DFT results

Compound  Space group  Case  Method  Remark  Bond distance r_Mg–O (bond with the largest elongation, shear strain 17.5%) [angstrom]  Bond distance r_Mg–O (bond with the largest elongation, shear strain 21%) [angstrom]  Bond distance r_Mg–O (bond with the largest elongation, shear strain 24.5%) [angstrom]  Bond distance r_Mg–O (bond with the largest elongation, shear strain 28%) [angstrom]  Bond distance r_Mg–O (bond with the largest elongation, shear strain 31.5%) [angstrom]
cubic MgO  Fm-3m  (110)[1-10] shear loading, all other σij = 0  r2SCAN meta-GGA  past the first instability in r2SCAN  2.345  2.406  2.471  2.536  2.603